Calculated properties

Calculations on the (111) AcH₂ surface in Fm-3m, No. 225 (10.1-Å-thick slab) with r²SCAN yield a DOS near EF (about ±0.2 eV) of 0.195 states/eV per atom.